* SnZr$_2$Ba$_3$O$_9$ (space group Cmmm), at p = 10 GPa: DFT (PBE) effective mass of electrons 0.85 m0
* YGa$_2$BN$_4$ (space group Cm): DFT (LDA) effective mass of electrons 0.23 m0